{"formula": "clean Ru(0001) surface", "case": "reaction RuCpEt(CO)2 → Ru(C5H5)Et(CO)* + CO* (RuCpEt(CO)2 = dicarbonyl(cyclopentadienyl)(ethyl)ruthenium) at a full inhibitor layer of butanethiol (bound by BuSH → C4H9S* + ½ H2; 5.7 per nm²), less one molecule per cell,, 1.57 nm² cell, gas at 10 Pa", "xc": "transition-state theory on optB88-vdW//r2SCAN+rVV10", "remark": "not checked against measurements; from a constrained structure, not a true saddle; the inhibitors move aside, over an unknown barrier; the top may be a constrained point on the way into the layer; with estimated vibrations", "log10 of the rate constant of the reaction from the adsorbed state in s⁻¹ (250 °C)": -2.1}
{"formula": "amorphous SiO2 with 4.1 OH per nm²", "case": "reaction O-H* + Ru(chd)(CO)3 → O-Ru(CO)3(chd·H)* (Ru(chd)(CO)3 = tricarbonyl(1,3-cyclohexadiene)ruthenium) at a full inhibitor layer of trimethoxy(propyl)silane (bound by Si(nPr)(OMe)3 + H* → SiC5H13O2* + CH4O; 2.8 per nm²), less one molecule per cell,, 1.45 nm² cell, gas at 10 Pa", "xc": "transition-state theory on optB88-vdW//r2SCAN+rVV10", "remark": "not checked against measurements; one patch of a glass that a learned potential made; the slab has a lower form; with estimated vibrations", "log10 of the rate constant of the reaction from the adsorbed state in s⁻¹ (250 °C)": -2.1}
{"formula": "TiN(100) (clean surface)", "case": "reaction Mo(C6H6)2 → C12H11Mo* + H* (by C-H scission, on the surface's metal atoms) at a full inhibitor layer of acetic acid (bound by AcOH → C2H3O2* + ½ H2; 5.6 per nm²), 1.78 nm² cell, gas at 10 Pa", "xc": "transition-state theory on rev-vdW-DF2//r2SCAN+rVV10", "remark": "not checked against measurements; from a constrained structure, not a true saddle; with estimated vibrations", "log10 of the rate constant of the reaction from the adsorbed state in s⁻¹ (250 °C)": -31.7}
{"formula": "OH-terminated wz-CoO(0001), 5.7 bridge-bonded OH per nm², a model for cobalt's native oxide", "case": "reaction [C2H3O2]* + Ru(EtCp)2 → EtCp* + [C2H3O2]Ru(EtCp)* (Ru(EtCp)2 = bis(ethylcyclopentadienyl)ruthenium) at a full inhibitor layer of acetic acid (bound by AcOH + OH* → C2H3O2* + H2O; 5.7 per nm²), less one molecule per cell,, 1.40 nm² cell, gas at 10 Pa", "xc": "transition-state theory on HSE06-D3(BJ)//r2SCAN+rVV10", "remark": "not checked against measurements; from a constrained structure, not a true saddle; with estimated vibrations", "log10 of the rate constant of the reaction from the adsorbed state in s⁻¹ (250 °C)": -35.0}
{"formula": "clean W(110) surface", "case": "reaction HfCp(NMe2)3 → C11H22HfN3* + H* (by C-H scission; HfCp(NMe2)3 = (cyclopentadienyl)tris(dimethylamido)hafnium) at a full inhibitor layer of octylphosphonic acid (bound by OctPO3H2 → PC8H18O3* + ½ H2; 5.4 per nm²), 1.48 nm² cell, gas at 10 Pa", "xc": "transition-state theory on rev-vdW-DF2//r2SCAN+rVV10", "remark": "not checked against measurements; a surface atom is drawn up, over an unknown barrier; from a constrained structure, not a true saddle; with estimated vibrations", "log10 of the rate constant of the reaction from the adsorbed state in s⁻¹ (250 °C)": -100.7}
{"formula": "amorphous MoO3 with an OH density of 4.1 nm⁻², as a model of native Mo oxide", "case": "reaction [C6H6N]* + MoCl5 → Cl* + [C6H6N]MoCl4 at a full inhibitor layer of aniline (bound by aniline + OH* → C6H6N* + H2O; 2.7 per nm²), 1.46 nm² cell, gas at 10 Pa", "xc": "transition-state theory on rev-vdW-DF2//r2SCAN+rVV10", "remark": "not checked against measurements; from a constrained structure, not a true saddle; one patch of a glass that a learned potential made; with estimated vibrations", "log10 of the rate constant of the reaction from the adsorbed state in s⁻¹ (400 °C)": 2.4}
{"formula": "clean Mo(110) surface", "case": "reaction Mo(PhEt)2 → Mo(PhEt)* + PhEt* (Mo(PhEt)2 = bis(ethylbenzene)molybdenum) at a full inhibitor layer of butanal (bound by butanal → C4H7O* + ½ H2; 5.9 per nm²), less one molecule per cell,, 1.54 nm² cell, gas at 10 Pa", "xc": "transition-state theory on optB88-vdW//r2SCAN+rVV10", "remark": "not checked against measurements; a structure isn't fully relaxed; from a constrained structure, not a true saddle; the inhibitors move aside, over an unknown barrier; with estimated vibrations", "log10 of the rate constant of the reaction from the adsorbed state in s⁻¹ (250 °C)": -62.8}
{"formula": "amorphous Al2O3 with 7.2×10¹⁴ OH/cm²", "case": "reaction AcOH → OAc* + H* (by O-H scission; AcOH = acetic acid), 1.11 nm² cell, gas at 10 Pa", "xc": "transition-state theory on rev-vdW-DF2//r2SCAN+rVV10", "remark": "this method missed its lab check on sticking probabilities; includes a surface proton's move; one patch of a glass that a learned potential made; the slab has a lower form", "log10 of the rate constant of the reaction from the adsorbed state in s⁻¹ (250 °C)": 11.2}
{"formula": "amorphous Si3N4 surface with 4.3 NH2 nm⁻² and 4.3 NH nm⁻²", "case": "reaction N-H* + PH3 → N-PH2* + H2, 1.16 nm² cell, gas at 10 Pa", "xc": "transition-state theory on rev-vdW-DF2//r2SCAN+rVV10", "remark": "this method missed its lab check on sticking probabilities; its edge-sharing tetrahedra may be unusually reactive; one patch of a glass that a learned potential made; the slab has a lower form", "log10 of the rate constant of the reaction from the adsorbed state in s⁻¹ (250 °C)": -10.1}
{"formula": "AlN(0001) with three NH2 and one NH3 per four surface Al atoms", "case": "reaction N-H* + MoO2Br2 → N-MoOBr2(OH)*, 1.00 nm² cell, gas at 10 Pa", "xc": "transition-state theory on optB88-vdW//r2SCAN+rVV10", "remark": "r2SCAN+rVV10 missed its lab check on sticking probabilities; a lower path may exist; a proton moves first, over the path's highest saddle; includes a surface proton's move; other bonds change too; the polar slab has an unscreened field; with estimated vibrations", "log10 of the rate constant of the reaction from the adsorbed state in s⁻¹ (250 °C)": 13.0}
{"formula": "clean Pt(111) surface", "case": "reaction HfCp2Cl2 → Hf(C5H5)Cl2* + C5H5* (HfCp2Cl2 = dichlorobis(cyclopentadienyl)hafnium), 1.07 nm² cell, gas at 10 Pa", "xc": "transition-state theory on rev-vdW-DF2//r2SCAN+rVV10", "remark": "this method missed its lab check on sticking probabilities; a lower, reacted state exists; its electronic state is in doubt; the saddle covers only part of the step; the saddle may be that of another motion; with estimated vibrations", "log10 of the rate constant of the reaction from the adsorbed state in s⁻¹ (250 °C)": 9.7}
{"formula": "a-WO3 with 4.1 OH/nm² (W native oxide model)", "case": "reaction O-H* + HfCp2Cl2 → O-Hf(C5H5)Cl2* + CpH (HfCp2Cl2 = dichlorobis(cyclopentadienyl)hafnium), 1.46 nm² cell, gas at 10 Pa", "xc": "transition-state theory on optB88-vdW//r2SCAN+rVV10", "remark": "r2SCAN+rVV10 missed its lab check on sticking probabilities; a lower path may exist; one patch of a glass that a learned potential made; with estimated vibrations", "log10 of the rate constant of the reaction from the adsorbed state in s⁻¹ (250 °C)": 0.4}
{"formula": "amorphous Ta2O5 with 4.7 OH per nm²", "case": "reaction MoO2Br2 → MoO2Br* + Br*, 1.27 nm² cell, gas at 10 Pa", "xc": "transition-state theory on optB88-vdW//r2SCAN+rVV10", "remark": "r2SCAN+rVV10 missed its lab check on sticking probabilities; a higher saddle may lie on the way; includes a surface proton's move; one patch of a glass that a learned potential made; other bonds change too; the saddle may be that of another motion; the slab has a lower form; with estimated vibrations", "log10 of the rate constant of the reaction from the adsorbed state in s⁻¹ (250 °C)": 12.3}
{"formula": "bare TiSi2 (C54) (001)", "case": "reaction Hf(NMe2)4 → Hf(NMe2)3* + NMe2* (Hf(NMe2)4 = tetrakis(dimethylamido)hafnium) at a full inhibitor layer of trimethoxy(propyl)silane (bound by Si(nPr)(OMe)3 → SiC5H13O2* + CH3O*; 1.3 per nm²), 1.57 nm² cell, gas at 10 Pa", "xc": "transition-state theory on rev-vdW-DF2//r2SCAN+rVV10", "remark": "not checked against measurements; from a constrained structure, not a true saddle; the slab has a lower form; with estimated vibrations", "log10 of the rate constant of the reaction from the adsorbed state in s⁻¹ (250 °C)": -10.8}
{"formula": "amorphous HfO2 with 6.7×10¹⁴ OH/cm²", "case": "reaction O-H* + HfCp(OMe)3 → O-Hf(OMe)3* + CpH (HfCp(OMe)3 = (cyclopentadienyl)trimethoxohafnium) at a full inhibitor layer of bis(dimethylamino)dimethylsilane (bound by SiMe2(NMe2)2 + H* → SiC4H12N* + C2H7N; 1.7 per nm²), less one molecule per cell,, 1.19 nm² cell, gas at 10 Pa", "xc": "transition-state theory on HSE06-D3(BJ)//r2SCAN+rVV10", "remark": "not checked against measurements; a higher saddle may lie on the way; one patch of a glass that a learned potential made; with estimated vibrations", "log10 of the rate constant of the reaction from the adsorbed state in s⁻¹ (250 °C)": 0.7}
{"formula": "Si(110) at 1 ML H coverage (one H on every top-layer Si)", "case": "reaction Si-H* + MoO2Cl2 → Si-Cl* + MoHO2Cl, 1.25 nm² cell, gas at 10 Pa", "xc": "transition-state theory on HSE06-D3(BJ)//r2SCAN+rVV10", "remark": "r2SCAN+rVV10 missed its lab check on sticking probabilities; with estimated vibrations", "log10 of the rate constant of the reaction from the adsorbed state in s⁻¹ (250 °C)": -0.2}